{"compound": "tetragonal CaHgTi2O6", "space_group": "I-42m, No. 121", "method": "G0W0@r2SCAN", "computed difference between the direct and fundamental G0W0 band gaps without excitonic effects [eV]": 0.10}
{"compound": "zinc-blende gallium nitride", "space_group": "F-43m, No. 216", "method": "G0W0@r2SCAN", "computed difference between the direct and fundamental G0W0 band gaps without excitonic effects [eV]": 0.00}
{"compound": "trigonal ZnGa2ON2", "space_group": "P3m1, No. 156", "method": "G0W0@r2SCAN", "computed difference between the direct and fundamental G0W0 band gaps without excitonic effects [eV]": 0.00}
{"compound": "trigonal Li2CaSi4S4", "space_group": "P-3m1, No. 164", "method": "G0W0@r2SCAN", "computed difference between the direct and fundamental G0W0 band gaps without excitonic effects [eV]": 0.00}
{"compound": "cubic Na4Zn3V3O12Cl", "space_group": "P-43n, No. 218", "method": "G0W0@r2SCAN", "computed difference between the direct and fundamental G0W0 band gaps without excitonic effects [eV]": 0.00}
{"compound": "rhombohedral silver niobate (AgNbO3)", "space_group": "R3c, No. 161", "method": "G0W0@r2SCAN", "computed difference between the direct and fundamental G0W0 band gaps without excitonic effects [eV]": 0.04}
{"compound": "tetragonal Be2PtS3", "space_group": "P-4m2, No. 115", "method": "G0W0@r2SCAN", "computed difference between the direct and fundamental G0W0 band gaps without excitonic effects [eV]": 0.31}